Simulation summary

formula	space group	functional	remark	result
Sr2ZrSnO6	I4/m	PBEsol	doubtful: it includes the strain energy of another functional's geometry	ΔH$_f$ -2.86 eV/atom
SrPbTi2O6	Fm-3m	SevenNet-l3i5 (machine-learned potential)	-	bulk modulus 167 GPa